| compound | space group | case | theory | result |
|---|---|---|---|---|
| B1 Sb1 Ta3 | Cmcm | ISPIN = 1 | r2SCAN+rVV10 | density 13.34 g cm⁻³; E_coh per atom 7.21 eV/atom; N(E_F) 0.319 per eV per atom |
| C3 Ca1 Ga1 | P6/mmm | - | r2SCAN meta-GGA | density 3.48 g cm⁻³; decomposition energy ΔE_d (compound minus competing phases) -37 meV per atom; E_coh per atom 5.84 eV/atom; N(E_F) 0.20 per eV per atom |
| Sc2O2Se | P-3m1 | - | DFT (PBEsol) | density 4.76 g cm⁻³ |
| Ba2 Ce4 Rh11 | P-3m1 | - | DFT (PBE) | density 9.47 g cm⁻³; decomposition energy ΔE_d (compound minus competing phases) 50 meV per atom; E_coh per atom 5.47 eV/atom; N(E_F) 1.28 per eV per atom |
| ThSnF8 | Pm | - | r2SCAN+rVV10 | density 5.35 g cm⁻³; decomposition energy ΔE_d (compound minus competing phases) 61 meV per atom; E_coh per atom 5.19 eV/atom |
| Ba2 Ni1 Sn3 | Pmmn | - | DFT (PBE) | density 6.12 g cm⁻³; decomposition energy ΔE_d (compound minus competing phases) 20 meV per atom; E_coh per atom 3.56 eV/atom; N(E_F) 0.55 per eV per atom |
| As1 Cu4 K1 S4 | P21 | - | r2SCAN meta-GGA | density 4.26 g cm⁻³; decomposition energy ΔE_d (compound minus competing phases) 21 meV per atom; E_coh per atom 3.58 eV/atom |
| C2 Ho1 Ni1 | Amm2 | - | r2SCAN meta-GGA | density 8.65 g cm⁻³; decomposition energy ΔE_d (compound minus competing phases) -81 meV per atom; N(E_F) 0.26 per eV per atom |